- aqueous cleavage of the Si-Ge bond of Si(OH)-Ge at a corner of a ten-atom cage cut from silicon and capped with H, as on a (111) face, with Si elsewhere (a cluster model of SiGe) by OH⁻, 3 further explicit waters, etchant at 1 mol/L, direct path with no adduct: ωB97M-V/C-PCM//B3LYP-D4 (remark: this method missed its lab check; ωB97M-V's barriers for Ge and SiGe are far above those from measured etch rates) Gibbs energy barrier at 25 °C (largest rise from the reactants or any minimum reached first) 55.4 kJ/mol, log10 of the Eyring rate per bond in s⁻¹ (25 °C, 1 mol/L of etchant) 3.1
- Si-C bond-breaking step in the aqueous etch of Si(OSiH3)(OH)2-CH3 (low-k organosilicate glass cluster model) by two HF, 3 further explicit waters, etchant at 1 mol/L, its parts already together, associative path: PBE0-D3(BJ)/SMD//B3LYP-D4 (remark: this method missed its lab check) Gibbs energy barrier at 25 °C (largest rise from the reactants or any minimum reached first) 169.4 kJ/mol, log10 of the Eyring rate per bond in s⁻¹ (25 °C, 1 mol/L of preassociated etchant) -16.9
- the aqueous oxidation of the Si-Si bond of SiH-Si at a corner of a ten-atom cage cut from silicon and capped with H, as on a (111) face (a cluster model of silicon) by H2O2 with HF, 3 further explicit waters, etchant at 1 mol/L, its parts already together, one-step oxidation: PBE0-D3(BJ)/SMD//B3LYP-D4 (remark: this method missed its lab check) Gibbs energy barrier at 25 °C (largest rise from the reactants or any minimum reached first) 117.0 kJ/mol, log10 of the Eyring rate per bond in s⁻¹ (25 °C, 1 mol/L of preassociated etchant) -7.7
- HF2⁻(aq) cleaving the Ge-Ge bond of Ge(OH)-Ge at a corner of a ten-atom germanium cluster capped with H modelling a (111) surface, 3 further explicit waters, etchant at 1 mol/L, an alternative to the lowest path found, associative path: LC-ωPBE-D3(BJ)/SMD//B3LYP-D4 (remark: this method missed its lab check; rough, as a constrained structure stands in for a saddle; ωB97M-V's barriers for Ge and SiGe are far above those from measured etch rates) Gibbs energy barrier at 25 °C (largest rise from the reactants or any minimum reached first) 158.2 kJ/mol
- neutral Mo–O bond hydrolysis in MoO2(OH)–OMoO2OH (MoO3 cluster model) in water, 4 further explicit waters, in pure water, hydrolysis: r²SCAN-D4/SMD//B3LYP-D4 (remark: this method missed its lab check; the metal has fewer neighbors than in many solids, so may react far more easily than its film; the metal may hold too few waters; ωB97M-V's barriers on metals are below measured ones; forms with a further bridge, which can be much lower, were left out) Gibbs energy barrier at 25 °C (largest rise from the reactants or any minimum reached first) 16.8 kJ/mol, log10 of the Eyring rate per bond in s⁻¹ (25 °C, in pure water) 9.9
- aqueous cleavage of the Si-N bond of Si(OPO(OH)2)(OH)2-NHSiH3 (a cluster model of nitride in phosphoric acid) by OH⁻ with N(CH3)4⁺, 3 further explicit waters, etchant at 1 mol/L, its parts already together, associative path: PBE0-D3(BJ)/SMD//B3LYP-D4 (remark: this method missed its lab check; ωB97M-V's Si-N barriers are far below those from measured etch rates) Gibbs energy barrier at 25 °C (largest rise from the reactants or any minimum reached first) 65.1 kJ/mol, log10 of the Eyring rate per bond in s⁻¹ (25 °C, 1 mol/L of preassociated etchant) 1.4
- In–N bond cleavage in In(OH)2(H2O)-NHIn(OH)2(H2O) (a cluster model of InN) by HF2⁻ in aqueous solution, 3 further explicit waters, etchant at 1 mol/L, a path on which the metal first binds the new group: PBE0-D3(BJ)/SMD//B3LYP-D4 (remark: this method missed its lab check; the metal has fewer neighbors than in many solids, so may react far more easily than its film; the metal may hold too few waters; ωB97M-V's barriers on metals are below measured ones; forms with a further bridge, which can be much lower, were left out) Gibbs energy barrier at 25 °C (largest rise from the reactants or any minimum reached first) 62.8 kJ/mol, log10 of the Eyring rate per bond in s⁻¹ (25 °C, 1 mol/L of etchant) 1.8
- the aqueous oxidation of the Ge-Ge bond of GeH(OH)2-GeH3 (a cluster model of germanium) by ClO⁻, 3 further explicit waters, etchant at 1 mol/L, multistep oxidation: ωB97M-V/SMD//B3LYP-D4 (remark: this method missed its lab check; only the oxidant's O transfer was searched, and its Cl transfer may be much faster; ωB97M-V's barriers for Ge and SiGe are far above those from measured etch rates) Gibbs energy barrier at 25 °C (largest rise from the reactants or any minimum reached first) 87.5 kJ/mol, log10 of the Eyring rate per bond in s⁻¹ (25 °C, 1 mol/L of etchant) -2.5, log10 of the second-order Eyring rate constant per bond in L mol⁻¹ s⁻¹ (25 °C, dilute limit) -2.5
- Sc–N bond cleavage in ScCl2(H2O)-NHSc(OH)2(H2O) (a cluster model of ScN) by HF2⁻ in aqueous solution, 3 further explicit waters, etchant at 1 mol/L, a path on which the metal first binds the new group: LC-ωPBE-D3(BJ)/SMD//B3LYP-D4 (remark: this method missed its lab check; rough, as its top isn't a saddle; the metal has fewer neighbors than in many solids, so may react far more easily than its film; the metal may hold too few waters; ωB97M-V's barriers on metals are below measured ones; forms with a further bridge, which can be much lower, were left out) Gibbs energy barrier at 25 °C (largest rise from the reactants or any minimum reached first) 57.6 kJ/mol, log10 of the Eyring rate per bond in s⁻¹ (25 °C, 1 mol/L of etchant) 2.7
- reaction of the silicon oxynitride model cluster Si(NH2)2(OH)-OSiH3 with H3PO4 and H3O⁺ in water to break the Si–O bond, 3 further explicit waters, etchant at 1 mol/L, its parts already together, associative path: ωB97M-V/C-PCM//B3LYP-D4 (remark: this method missed its lab check; probably overstates the barrier, as another protonated group would leave first) Gibbs energy barrier at 25 °C (largest rise from the reactants or any minimum reached first) 52.8 kJ/mol, log10 of the Eyring rate per bond in s⁻¹ (25 °C, 1 mol/L of preassociated etchant) 3.6
- Si-O bond rupture in the Si(C6H5)(OH)2-OSiH3 model cluster by H3PO4-assisted water attack in aqueous solution, representing a low-k film or a silane monolayer, 3 further explicit waters, etchant at 1 mol/L, associative path: PBE0-D3(BJ)/SMD//B3LYP-D4 (remark: this method missed its lab check) Gibbs energy barrier at 25 °C (largest rise from the reactants or any minimum reached first) 79.1 kJ/mol, log10 of the Eyring rate per bond in s⁻¹ (25 °C, 1 mol/L of etchant) -1.1
- Si-H bond oxidation by aqueous peracetic acid (Si cluster model SiH2(SiH3)-H), 3 further explicit waters, etchant at 1 mol/L, one-step oxidation: PBE0-D3(BJ)/SMD//B3LYP-D4 (remark: this method missed its lab check) Gibbs energy barrier at 25 °C (largest rise from the reactants or any minimum reached first) 123.3 kJ/mol, log10 of the Eyring rate per bond in s⁻¹ (25 °C, 1 mol/L of etchant) -8.8
- the aqueous cleavage of the Si-O bond of SiH(SiH3)2-OH (a cluster model of silicon) by water, 3 further explicit waters, in pure water, an alternative to the lowest path found, associative path: PBE0-D3(BJ)/SMD//B3LYP-D4 (remark: this method missed its lab check) Gibbs energy barrier at 25 °C (largest rise from the reactants or any minimum reached first) 89.3 kJ/mol
- acid-hydrolytic breaking of the Si-H bond of Si(SiH3)2F-H by H3O⁺ in water, a cluster representing silicon, 3 further explicit waters, etchant at 1 mol/L, associative path: ωB97M-V/SMD//B3LYP-D4 (remark: this method missed its lab check; probably too high, as the hydronium must stay beside the bond) Gibbs energy barrier at 25 °C (largest rise from the reactants or any minimum reached first) 109.1 kJ/mol, log10 of the Eyring rate per bond in s⁻¹ (25 °C, 1 mol/L of etchant) -6.3, log10 of the second-order Eyring rate constant per bond in L mol⁻¹ s⁻¹ (25 °C, dilute limit) -6.3
- aqueous-phase H2SO5 oxidation of the SiH(SiH3)(OH)-SiH3 cluster model of Si at its Si-Si bond, 3 further explicit waters, etchant at 1 mol/L, its parts already together, multistep oxidation: LC-ωPBE-D3(BJ)/SMD//B3LYP-D4 (remark: this method missed its lab check) Gibbs energy barrier at 25 °C (largest rise from the reactants or any minimum reached first) 110.3 kJ/mol, log10 of the Eyring rate per bond in s⁻¹ (25 °C, 1 mol/L of preassociated etchant) -6.5
- Si–Si bond rupture in aqueous medium with F⁻ as the etching species (silicon represented by the cluster SiH(SiH3)2–SiH3), 2 further explicit waters, etchant at 1 mol/L, associative path: r²SCAN-D4/SMD//B3LYP-D4 (remark: this method missed its lab check) Gibbs energy barrier at 25 °C (largest rise from the reactants or any minimum reached first) 104.4 kJ/mol, log10 of the Eyring rate per bond in s⁻¹ (25 °C, 1 mol/L of etchant) -5.5